Simulation summary

Formula & Symmetry & Theory & Curie Weiss temperature [K] \\
\hline
Fe2Sb3As & Pm & r²SCAN & 39 \\
Ti2AuGa & P4/mmm & r²SCAN & 164 \\
VRhPd & Cmcm & r²SCAN & 62 \\